{"formula": "AgInAl2Te4", "sg": "#82", "xc": "r2SCAN", "remark": "doubtful: it relaxed to a cell whose proportions differ from the given one's by over 8%", "ΔH_f [eV per atom]": -0.3}
{"formula": "La3RhSe2", "sg": "I4/mmm", "xc": "HSE06", "lowest zone-centre optic mode frequency (negative when imaginary) [cm^-1]": 23.57}
{"formula": "PdPt5B2", "sg": "Immm", "xc": "HISS", "calculated energy gap [eV]": 0.0}
{"formula": "LaZnGa2Al4", "sg": "P4/mmm", "xc": "PBEsol", "volume [Å³ per atom]": 19}
{"formula": "HfZr3Sb2P2", "sg": "#156", "xc": "r2SCAN", "average DOS within approximately ±0.2 eV of the Fermi level [states/eV per atom]": 0.242}
{"formula": "AuH", "sg": "P63mc", "xc": "r2SCAN", "remark": "doubtful", "average DOS within approximately ±0.2 eV of the Fermi level [states/eV per atom]": 0.062}
{"formula": "Li3AgI4", "sg": "Pc", "xc": "PBEsol+D3(BJ)", "remark": "doubtful: it includes the strain energy of another functional's geometry", "ΔH_f [eV per atom]": -1.3}
{"formula": "CH5NSe2", "sg": "#7", "case": "at 4 GPa", "xc": "LDA", "volume [Å³ per atom]": 11}
{"formula": "ZrNbSn2Se8", "sg": "Pm", "case": "on the lattice of ZrNbSn2S8", "xc": "rev-vdW-DF2", "average DOS within approximately ±0.4 eV of the Fermi level [states/eV per atom]": 0.316}
{"formula": "V3PbC", "sg": "#63", "case": "at 8 GPa", "xc": "r2SCAN", "lattice parameter a [Å]": 3.083, "lattice parameter b [Å]": 11.22, "c-axis lattice parameter [Å]": 7.854, "theoretical density [g/cm^3]": 9.092, "⟨d_NN⟩ [Å]": 2.152, "shortest bond length from C to its first coordination sphere [Å]": 1.984}
{"formula": "MgAgInSe2S", "sg": "#1", "xc": "PBEsol", "remark": "doubtful: the gap is so narrow that the bands may be crossed or inverted", "calculated energy gap [eV]": 0.1}
{"formula": "AgF (silver monofluoride)", "case": "ultrathin sheet, +1% biaxial strain in its plane", "xc": "r2SCAN", "⟨d_NN⟩ [Å]": 2.394, "out-of-plane distance between the outermost atoms [Å]": 2.787, "shortest bond length from Ag to its first coordination sphere [Å]": 2.394, "distance from Ag to its farthest first-shell neighbor [Å]": 2.394}